formula  space group  functional  mean atomic volume [Å³/atom]
F6 Lu3 O4 P1  No. 21  r²SCAN+rVV10  12.7
tantalum vanadium oxide TaV2O6  No. 136  r²SCAN+rVV10  10.5
gadolinium uranium nitride GdU4N5  No. 11  r2SCAN meta-GGA  14.9
UIrSn  P-62m  DFT (PBE)  21.3